Computed values

1. amorphous InGaZnO4 (cooled at 3 K/ps), O atom (neighbours Ga at 1.93 Å (which has 4 O), Ga at 1.98 Å (5 O), Zn at 2.06 Å (4 O), In at 2.33 Å (6 O); 2.44 Å from the defect) at an O vacancy (charge 0; the missing O was bonded to 1 In, 1 Ga and 2 Zn; nearest metals Zn at 1.4 Å, Zn at 1.7 Å, In at 2.3 Å, Ga at 2.7 Å and Ga at 3.1 Å): r²SCAN with half a core hole (remark: such values missed their lab check; a learned potential made the glass; includes a lasting rearrangement of the glass) E_onset(with defect) − E_onset(without defect) for the same atom's O K-edge absorption -0.09 eV, centre-of-gravity shift of the O K-edge absorption spectrum with respect to the same atom in the defect-free cell -0.37 eV